Simulation summary

DFT-r2SCAN gives lanthanum dialuminide in I4_1/amd an E_form of -0.50 eV/atom. Measurements on LaAl2 (Fd-3m) find a formation enthalpy of -150.7 kJ/mol.

DFT-r2SCAN gives niobium phosphide (Nb5P4) in I4/m an E_form of -0.87 eV/atom.

DFT-PBEsol gives the Cs-Pt compound CsPt2 in P6/mmm an E_form of 0.24 eV/atom.

DFT-r2SCAN gives lanthanum nickel germanide (LaNiGe3) in I4mm an E_form of -0.64 eV/atom.

r2SCAN+rVV10 gives TlH4F5 in I4_1/a an E_form of -1.76 eV/atom.

DFT-r2SCAN predicts that yttrium nickel beryllium carbide (YNiBeC) in P4/nmm has an E_form of -0.25 eV/atom.

DFT-r2SCAN predicts that HoCu4Cd in F-43m has an E_form of -0.27 eV/atom.

DFT-PBE gives rhodium indium germanide (Rh6InGe4) in P-6m2 an E_form of -0.47 eV/atom.